DFT results

## RhSbS (P2_13), (210) surface, terminated by S over S and 2 Rh, from the bulk band edges
r²SCAN results
electron affinity: 4.28 eV

## monoclinic ZrO2 (P2_1/c), fluorine–gallium defect pair (FO–GaZr)
HSE06 results
remark: the host may rearrange around F_O–Ga_Zr(+2); shallow levels aren't counted
highest stable charge: 2 e

## larnite (Ca2SiO4), (010) surface, terminated by half a plane of Ca2O2 over CaO2, Si, 2 O, Si, CaO2 and Ca2O2
r²SCAN results
empty surface states below conduction bottom: 1.51 eV
tensile surface stress averaged over directions: 0.6 N/m

## gamma-BiB3O6, oxygen self-interstitial (O_i)
r2SCAN with HSE06 band edges results
remark: further charges may be stable
emission width at 300 K (hole capture at charge -2): 0.70 eV

## HfRhGa (P-62m), (11-21) surface, ending in Rh over Ga and, on the other side, ending in 2 Rh over 2 Hf
r²SCAN results
mean surface energy: 1.73 J/m²
mean tensile surface stress averaged over directions: 2.2 N/m

## Td-WTe2, dilute Fe dopant
r2SCAN+rVV10 results
remark: it replaces W
heat of solution at saturation: 0.61 eV
change of volume: -0.2 Å³ per solute atom
solute moment: 2.2 μB

## Y(OH)2I (P2_1/m)
r2SCAN+rVV10 results
layer electron affinity: 3.07 eV
layer thickness between outermost nuclei: 6.14 Å
layer spacing in the crystal: 7.15 Å
shortest contact between layers: 2.93 Å

## KCuZrSe3 (Cmcm), N on Se's site, site 8f at 0 0.38 0.55, in the growth that favours it most
r2SCAN with HSE06 band edges results
formation energy with Fermi level in mid gap: 0.97 eV

## LaPdP (P6_3/mmc), (10-10) surface, terminated by half a plane of La over PdP
r²SCAN results
tensile surface stress averaged over directions: -0.8 N/m

## SnV3O9 (Cc)
r2SCAN+U results
computed band gap: 0.74 eV

## Rb2AgAs3Se6 (P2_1/c)
r2SCAN+rVV10 results
nearest neighbours (As–Se): 2.33 Å
nearest neighbours (Ag–Se): 2.63 Å
nearest neighbours (Rb–Se): 3.42 Å

## A15 Nb3Pt, (111) surface, terminated by half a plane of Pt over 3 Nb
r²SCAN results
surface energy: 2.57 J/m2

## ZrS3 (Cmcm), phosphorus substitutional on sulfur (PS), 8g site at (0.2, 0.91, 0.25), under growth conditions most favorable to the defect
r2SCAN+rVV10 with HSE06 band edges results
formation energy with Fermi level in mid gap: 1.50 eV

## NaErO2 (C2/c), missing oxygen atom (VO), Wyckoff site 8f, x = 0.21, y = 0.44, z = 0.21
r2SCAN with HSE06 band edges results
emission width at 300 K (electron capture at charge +2): 0.60 eV

## BaPd2Bi2 (P2_1/m), (100) surface, terminated by Pd over BaPdBi
r2SCAN+rVV10 results
work function: 3.77 eV

## ScTaO4 (Pnc2), oxygen self-interstitial (O_i)
HSE06 results
transition level above valence band (+2/0): 1.23 eV
transition level below conduction band (+2/0): 4.01 eV
transition level above valence band (0/-2): 2.69 eV
transition level below conduction band (0/-2): 2.55 eV